{"formula": "gas-phase ion-pair formation e⁻ + Re(O)Me → ReMe⁺ + O⁻ + e⁻", "xc": "PBE0-D3(BJ)//ωB97X-D3(BJ)", "remark": "not checked against measurements; includes a large, rough spin-orbit shift", "thermodynamic energy threshold E_thr at 0 K [eV]": 11.97}
{"formula": "dipolar dissociation (DD) channel e⁻ + TiHF3 → F⁻ + [TiHF2]⁺ + e⁻ (gas phase)", "xc": "B2GP-PLYP-D3(BJ)//ωB97X-D3(BJ)", "remark": "not checked against measurements", "thermodynamic energy threshold E_thr at 0 K [eV]": 11.57}
{"formula": "gas-phase dissociative ionization e⁻ + MgH(OEt) → Mg(OEt)⁺ + H + 2 e⁻", "xc": "PBE0-D3(BJ)//ωB97X-D3(BJ)", "remark": "not checked against measurements", "thermodynamic energy threshold E_thr at 0 K [eV]": 10.14}
{"formula": "ionizing collision of an electron with a free HfHF2 molecule producing HfF2 + H⁺ + 2e", "xc": "r2SCAN-D4//ωB97X-D3(BJ)", "remark": "not checked against measurements; the spin-orbit correction may lower a closed shell slightly too much", "thermodynamic energy threshold E_thr at 0 K [eV]": 16.74}
{"formula": "electron attachment to an isolated BH(NH2) molecule with dissociation into neutral BH and the NH2⁻ anion", "xc": "CCSD(T)//ωB97X-D3(BJ)", "remark": "not checked against measurements", "thermodynamic energy threshold E_thr at 0 K [eV]": 4.17}
{"formula": "Ta(OH)⁺ + Cl + 2e⁻ channel in electron ionization of gaseous TaCl(OH)", "xc": "ωB97M-V//ωB97X-D3(BJ)", "remark": "not checked against measurements; a ground state's spin is unsure", "thermodynamic energy threshold E_thr at 0 K [eV]": 11.97}
{"formula": "gas-phase dissociative ionization e⁻ + AlH2(NHMe) → AlH(NHMe) + H⁺ + 2 e⁻", "xc": "r2SCAN-D4//ωB97X-D3(BJ)", "remark": "not checked against measurements", "thermodynamic energy threshold E_thr at 0 K [eV]": 17.07}
{"formula": "the gas-phase dissociative ionization e⁻ + HCN → CN + H⁺ + 2 e⁻", "case": "parent molecule: hydrogen cyanide", "xc": "PBE0-D3(BJ)//ωB97X-D3(BJ)", "thermodynamic energy threshold E_thr at 0 K [eV]": 19.06}
{"formula": "gas-phase ion-pair formation e⁻ + AsH2(tBu) → AsH2⁻ + tBu⁺ + e⁻", "xc": "CCSD(T)//ωB97X-D3(BJ)", "remark": "not checked against measurements", "thermodynamic energy threshold E_thr at 0 K [eV]": 8.02}
{"formula": "the gas-phase dissociative electron attachment e⁻ + NEt → CH3CHN + H⁻", "case": "parent molecule: ethylnitrene", "xc": "CCSD(T)//ωB97X-D3(BJ)", "remark": "not checked against measurements", "thermodynamic energy threshold E_thr at 0 K [eV]": 0.53}
{"formula": "dissociative electron capture by gaseous PHBr to give PBr + H⁻", "xc": "B2GP-PLYP-D3(BJ)//ωB97X-D3(BJ)", "remark": "not checked against measurements", "thermodynamic energy threshold E_thr at 0 K [eV]": 2.45}
{"formula": "gas-phase dissociative ionization e⁻ + Nb(NtBu) → Nb + NtBu⁺ (rearranged) + 2 e⁻", "xc": "B2GP-PLYP-D3(BJ)//ωB97X-D3(BJ)", "remark": "not checked against measurements", "thermodynamic energy threshold E_thr at 0 K [eV]": 11.60}
{"formula": "gas-phase dissociative electron attachment e⁻ + SbH2Me → SbH2⁻ + CH3", "xc": "r2SCAN-D4//ωB97X-D3(BJ)", "remark": "not checked against measurements", "thermodynamic energy threshold E_thr at 0 K [eV]": 0.90}
{"formula": "Ni⁺ + Cl + 2e⁻ channel of gas-phase NiCl electron ionization", "xc": "r2SCAN-D4//ωB97X-D3(BJ)", "remark": "not checked against measurements; the double hybrid and the other functionals disagree", "thermodynamic energy threshold E_thr at 0 K [eV]": 12.08}
{"formula": "gas-phase dissociative attachment (e + InCl3(CO) → CO + InCl3⁻)", "xc": "B2GP-PLYP-D3(BJ)//ωB97X-D3(BJ)", "remark": "not checked against measurements", "thermodynamic energy threshold E_thr at 0 K [eV]": -2.05}
{"formula": "gas-phase dissociative ionization e⁻ + BH2(OtBu) → BH2 + OtBu⁺ (rearranged) + 2 e⁻", "xc": "CCSD(T)//ωB97X-D3(BJ)", "remark": "not checked against measurements", "thermodynamic energy threshold E_thr at 0 K [eV]": 11.98}
{"formula": "dipolar dissociation (DD) channel e⁻ + Si2HCl5 → H⁻ + [Si(SiCl3)Cl2]⁺ + e⁻ (gas phase)", "case": "parent molecule: pentachlorodisilane", "xc": "PBE0-D3(BJ)//ωB97X-D3(BJ)", "remark": "not checked against measurements", "thermodynamic energy threshold E_thr at 0 K [eV]": 10.56}
{"formula": "dipolar dissociation (DD) channel e⁻ + AlF2 → F⁻ + [AlF]⁺ + e⁻ (gas phase)", "xc": "PBE0-D3(BJ)//ωB97X-D3(BJ)", "remark": "not checked against measurements", "thermodynamic energy threshold E_thr at 0 K [eV]": 10.87}
{"formula": "gas-phase dissociative electron attachment e⁻ + Al(iPr) → Al + iPr⁻", "xc": "B2GP-PLYP-D3(BJ)//ωB97X-D3(BJ)", "remark": "not checked against measurements", "thermodynamic energy threshold E_thr at 0 K [eV]": 2.87}
{"formula": "gas-phase dissociative ionization e⁻ + Hacac → acac + H⁺ + 2 e⁻", "case": "parent molecule: acetylacetone (enol), acac: the neutral radical of the acetylacetonato ligand", "xc": "ωB97M-V//ωB97X-D3(BJ)", "thermodynamic energy threshold E_thr at 0 K [eV]": 17.49}
{"formula": "gas-phase dissociative ionization e⁻ + InMe2(nPr) → InMe2⁺ + nPr + 2 e⁻", "xc": "PBE0-D3(BJ)//ωB97X-D3(BJ)", "remark": "not checked against measurements", "thermodynamic energy threshold E_thr at 0 K [eV]": 8.21}
{"formula": "electron-impact fragmentation of SiH3(OCH2CF3) gas into a rearranged SiH2(OCH2CF3)⁺ cation and the atomic anion H⁻", "xc": "PBE0-D3(BJ)//ωB97X-D3(BJ)", "remark": "not checked against measurements", "thermodynamic energy threshold E_thr at 0 K [eV]": 9.73}
{"formula": "gas-phase dissociative ionization e⁻ + CuCl(py) → Cu(py) + Cl⁺ + 2 e⁻", "case": "py: pyridine", "xc": "ωB97M-V//ωB97X-D3(BJ)", "remark": "not checked against measurements", "thermodynamic energy threshold E_thr at 0 K [eV]": 18.05}
{"formula": "gas-phase dissociative ionization e⁻ + NMe2 → NMe⁺ (rearranged) + CH3 + 2 e⁻", "case": "parent molecule: dimethylaminyl radical", "xc": "ωB97M-V//ωB97X-D3(BJ)", "remark": "not checked against measurements", "thermodynamic energy threshold E_thr at 0 K [eV]": 10.65}